{"formula": "SrGe2Br6", "sg": "R3", "xc": "rev-vdW-DF2", "magnetic moment per atom [μB/atom]": 0.0}
{"formula": "Rb2WCl6", "sg": "I4/mmm", "xc": "HSEsol", "magnetic moment per atom [μB/atom]": 0.0}
{"formula": "Na2LiSn", "sg": "R-3m", "xc": "DFT-r2SCAN", "magnetic moment per atom [μB/atom]": 0.0}
{"formula": "LaMgAl2", "sg": "I41/amd", "xc": "DFT-r2SCAN", "magnetic moment per atom [μB/atom]": 0.0}
{"formula": "SrNi(CN)2", "sg": "R-3m", "xc": "DFT-r2SCAN", "magnetic moment per atom [μB/atom]": 0.0}
{"formula": "LiTaN2", "sg": "R-3m", "xc": "HSEsol", "magnetic moment per atom [μB/atom]": 0.0}
{"formula": "RbSiF5", "sg": "Ima2", "xc": "PBE0", "magnetic moment per atom [μB/atom]": 0.0}
{"formula": "Li3NdAs2", "sg": "P-3m1", "xc": "DFT-r2SCAN", "remark": "4f moments left out", "magnetic moment per atom [μB/atom]": 0.0}
{"formula": "Na2BiRuO6", "sg": "R-3", "xc": "DFT-r2SCAN", "magnetic moment per atom [μB/atom]": 0.0}
{"formula": "Sm2Mg7Bi2Sb5", "sg": "P-3m1", "xc": "DFT-r2SCAN", "remark": "4f moments left out", "magnetic moment per atom [μB/atom]": 0.0}
{"formula": "La2Mn2I", "sg": "P4/mbm", "xc": "DFT-PBE", "magnetic moment per atom [μB/atom]": 1.1}
{"formula": "Mg2ZnS3", "sg": "C2/m", "xc": "r2SCAN+rVV10", "magnetic moment per atom [μB/atom]": 0.0}
{"formula": "YIr2Be2", "sg": "I4/mmm", "xc": "DFT-r2SCAN", "magnetic moment per atom [μB/atom]": 0.0}
{"formula": "GdNbVN4", "sg": "Cmc21", "xc": "DFT-r2SCAN", "magnetic moment per atom [μB/atom]": 0.0}
{"formula": "CaBi3", "sg": "Fm-3m", "xc": "DFT-r2SCAN", "magnetic moment per atom [μB/atom]": 0.0}
{"formula": "Rb2TeI6", "sg": "Fm-3m", "xc": "DFT-PBE", "magnetic moment per atom [μB/atom]": 0.0}
{"formula": "Nb5Ni4P4", "sg": "I4/m", "xc": "DFT-PBE", "magnetic moment per atom [μB/atom]": 0.0}
{"formula": "KInIBr", "sg": "P4/mmm", "xc": "DFT-PBE", "magnetic moment per atom [μB/atom]": 0.0}
{"formula": "HfNi2ZnSb2", "sg": "I-42d", "xc": "DFT-r2SCAN", "magnetic moment per atom [μB/atom]": 0.0}
{"formula": "TlScS2", "sg": "R3m", "xc": "DFT-HSE06", "magnetic moment per atom [μB/atom]": 0.0}
{"formula": "CsLaRhH5", "sg": "P4/nmm", "xc": "DFT-r2SCAN", "magnetic moment per atom [μB/atom]": 0.0}
{"formula": "Na11Bi9", "sg": "I4/m", "xc": "DFT-r2SCAN", "magnetic moment per atom [μB/atom]": 0.0}
{"formula": "S2OCl6", "sg": "P1", "xc": "r2SCAN+D4", "magnetic moment per atom [μB/atom]": 0.0}
{"formula": "Hg5In2Te8", "sg": "I-4m2", "xc": "r2SCAN+rVV10", "magnetic moment per atom [μB/atom]": 0.0}
{"formula": "Cs3BiF6", "sg": "P21/c", "xc": "DFT-PBE", "magnetic moment per atom [μB/atom]": 0.0}
{"formula": "LiScCuGa", "sg": "F-43m", "xc": "DFT-r2SCAN", "magnetic moment per atom [μB/atom]": 0.0}
{"formula": "Hg3Te2S", "sg": "C2", "xc": "r2SCAN+rVV10", "magnetic moment per atom [μB/atom]": 0.0}
{"formula": "hexagonal neodymium(III) oxide", "xc": "r2SCAN+rVV10", "remark": "4f moments left out", "magnetic moment per atom [μB/atom]": 0.0}
{"formula": "Na3Zn2Bi3", "sg": "Cmcm", "xc": "DFT (LDA)", "magnetic moment per atom [μB/atom]": 0.0}
{"formula": "NaZn2AlS4", "sg": "I-42m", "xc": "DFT-r2SCAN", "magnetic moment per atom [μB/atom]": 0.0}
{"formula": "RbRu2GeAs", "sg": "I4mm", "xc": "DFT-r2SCAN", "magnetic moment per atom [μB/atom]": 0.0}
{"formula": "Mn2FeGe", "sg": "I4/mmm", "xc": "DFT-r2SCAN", "magnetic moment per atom [μB/atom]": 0.0}